Calculated properties

amorphous HfO₂ film surface with an areal OH density of 6.7/nm², bis(ethylbenzene)molybdenum adsorbed, 1.19 nm² surface unit cell, gas-phase pressure of 10 Pa / transition-state theory on rev-vdW-DF2//r²SCAN+rVV10 (remark: not checked against measurements; crowded by its periodic images; one patch of a glass that a learned potential made) / common logarithm of the fraction of sites occupied by the intact molecule at equilibrium at 250 °C, disregarding reactions: -3.7
(111) face of TiN with a complete NH adlayer in the bulk-continuation nitrogen sites, MoF6 adsorbed, 0.93 nm² supercell / RPBE//r²SCAN+rVV10 (remark: not checked against measurements; crowded by its periodic images; the adsorbed molecule is an ion) / molecular adsorption energy, E(surface + molecule) − E(surface) − E(molecule): -1.12 eV
methyl-terminated amorphous SiO₂ with residual OH (2.8 Si-CH₃ and 1.4 OH per nm²), a model of SiOCH, reaction C3H9Si* + HNMe2 → C5H15NSi + H* (HNMe2 = dimethylamine) at a full inhibitor layer of (dimethylamino)trimethylsilane (bound by SiMe3(NMe2) + H* → SiC3H9* + C2H7N; 0.7 per nm²), 1.45 nm² supercell / r²SCAN+rVV10 (remark: this method missed its lab check on layers' densities and losses; a higher saddle may lie on the way; one patch of a glass that a learned potential made; the slab may have a lower form) / activation energy Ea referenced to the adsorbed state: 1.05 eV / saddle-point energy relative to the isolated reactants: 0.71 eV
Mo(110)-(2×1)-O (0.5 ML, threefold hollow sites), tetrakis(dimethylamido)hafnium adsorbed on a full inhibitor layer of aniline (bound by aniline → C6H6N* + ½ H2; 3.9 per nm²), 1.82 nm² surface unit cell, gas-phase pressure of 10 Pa / transition-state theory on rev-vdW-DF2//r²SCAN+rVV10 (remark: not checked against measurements; with estimated vibrations) / common logarithm of the fraction of sites occupied by the intact molecule at equilibrium at 250 °C, disregarding reactions: -9.7
clean Cu(111), (2,4-dimethylpentadienyl)(ethylcyclopentadienyl)ruthenium adsorbed on a full inhibitor layer of 3-hexyne (bound by hexyne → C6H9* + ½ H2; 2.7 per nm²), 1.48 nm² supercell / r²SCAN+rVV10 (remark: not checked against measurements) / molecular adsorption energy, E(surface + molecule) − E(surface) − E(molecule): -0.65 eV
Si(100)(2×1) saturated with one NH₂/H pair per dimer (all NH₂ on one side of the row), reaction Si-H* + Ru(dmbd)(CO)3 → Si-Ru(CO)3(dmbd·H)* (Ru(dmbd)(CO)3 = tricarbonyl(2,3-dimethylbutadiene)ruthenium), 1.18 nm² surface unit cell, gas-phase pressure of 10 Pa / transition-state theory on HSE06-D3(BJ)//r²SCAN+rVV10 (remark: r2SCAN+rVV10 missed its lab check on sticking probabilities; the product can fall back, so it assumes a further step that takes 1 s; the saddle may be that of another motion; with estimated vibrations) / common logarithm of the net per-site reaction rate in s⁻¹ at 150 °C, competition from other reactions ignored: -12.1 / common logarithm of the net per-site reaction rate in s⁻¹ at 250 °C, competition from other reactions ignored: -11.5 / common logarithm of the net per-site reaction rate in s⁻¹ at 350 °C, competition from other reactions ignored: -12.0 / common logarithm of the net per-site reaction rate in s⁻¹ at 450 °C, competition from other reactions ignored: -12.4
clean Ru(0001), tricarbonyl(trimethylenemethane)ruthenium adsorbed on a full inhibitor layer of phenol (bound by phenol → C6H5O* + ½ H2; 2.5 per nm²), less one molecule per cell,, 1.57 nm² supercell / transition-state theory on r²SCAN+rVV10 (remark: not checked against measurements; with estimated vibrations) / Arrhenius activation energy of molecular desorption at 250 °C: 4.02 eV / log10 of the attempt frequency for molecular desorption in s⁻¹ at 250 °C: 18.2 / log10 of the molecular desorption rate constant in s⁻¹ at 150 °C: -29.8 / log10 of the molecular desorption rate constant in s⁻¹ at 250 °C: -20.6 / log10 of the molecular desorption rate constant in s⁻¹ at 350 °C: -14.4
a-Si₃N₄ with 4.3 NH₂/nm² and 4.3 NH/nm², reaction [C2H5S2]* + Ru(tmm)(CO)3 → [C2H5S2]Ru(tmm)(CO)2* + CO (Ru(tmm)(CO)3 = tricarbonyl(trimethylenemethane)ruthenium) at a full inhibitor layer of 1,2-ethanedithiol (bound by ethanedithiol + NH2* → C2H5S2* + NH3; 3.4 per nm²), 1.16 nm² supercell / r²SCAN+rVV10 (remark: not checked against measurements; its edge-sharing tetrahedra may be unusually reactive; one patch of a glass that a learned potential made; the reference layer relaxed to a lower form; the slab has a lower form) / ΔE_rxn (separated reactants → adsorbed products): 0.21 eV / reaction energy from the separated reactants to the separated products: 0.43 eV
amorphous Al₂O₃ film surface with an areal OH density of 7.2/nm², reaction O-H* + Ru(acac)2(CO)2 → O-Ru(acac)(CO)2* + Hacac (Ru(acac)2(CO)2 = bis(acetylacetonato)dicarbonylruthenium), 2.22 nm² surface unit cell, gas-phase pressure of 10 Pa / transition-state theory on ωB97M-V//r²SCAN+rVV10 (remark: r2SCAN+rVV10 missed its lab check on sticking probabilities; one patch of a glass that a learned potential made; the slab has a lower form) / common logarithm of the net per-site reaction rate in s⁻¹ at 150 °C, competition from other reactions ignored: -10.1 / common logarithm of the net per-site reaction rate in s⁻¹ at 250 °C, competition from other reactions ignored: -7.4 / common logarithm of the net per-site reaction rate in s⁻¹ at 350 °C, competition from other reactions ignored: -6.1 / common logarithm of the net per-site reaction rate in s⁻¹ at 450 °C, competition from other reactions ignored: -5.3
bare TaN(100) (cubic, distorted), tricarbonyl(cycloheptatriene)molybdenum adsorbed, 1.54 nm² supercell / rev-vdW-DF2//r²SCAN+rVV10 (remark: not checked against measurements; a structure isn't fully relaxed; its electronic state is in doubt; the adsorbed molecule has a nearly broken bond; the ideal slab's distortion is peculiar to this cell) / molecular adsorption energy, E(surface + molecule) − E(surface) − E(molecule): -3.23 eV
amorphous MoO₃ with 4.1 OH/nm² (model of the native oxide on Mo), reaction Ru(tmm)(CO)3 → Ru(tmm)(CO)2* + CO (Ru(tmm)(CO)3 = tricarbonyl(trimethylenemethane)ruthenium) at a full inhibitor layer of pyridine (bound by pyridine → C5H4N* + H*; 2.0 per nm²), less one molecule per cell,, 1.46 nm² surface unit cell, gas-phase pressure of 10 Pa / transition-state theory on r²SCAN+rVV10 (remark: not checked against measurements; from a constrained structure, not a true saddle; one patch of a glass that a learned potential made; with estimated vibrations) / log10(A / s⁻¹) for the reaction from the adsorbed state at 250 °C: 14.0 / log10 of the rate constant from the adsorbed state in s⁻¹ at 250 °C: -3.6
clean W(110), tris(tert-butoxy)(hydroxy)silane adsorbed on a full inhibitor layer of (dimethylamino)trimethylsilane (bound by SiMe3(NMe2) → SiC5H14N* + ½ H2; 2.0 per nm²), 1.48 nm² supercell / r²SCAN+rVV10 / interatomic distance of the closest molecule–inhibitor hydrogen–hydrogen pair: 2.04 Å / elevation of the precursor's Si above the highest non-hydrogen atom of the undisturbed layer: 1.8 Å / Bader charge of the adsorbate: -0.01 e